Simulation summary

At the r2SCAN level, Sc3MgO (Pmmm) shows a C_abs/V of a small sphere in water (400–700 nm) of 26 μm²/μm³ and a C_abs/V of a small sphere in water (700–1350 nm) of 6.0 μm²/μm³.